DFT results

hybrid DFT (HSE06) predicts that HfW$_{2}$C$_{2}$ (R$\bar{3}$m) has a density of states within about 0.4 eV of the Fermi level of 0.352 states/eV per atom.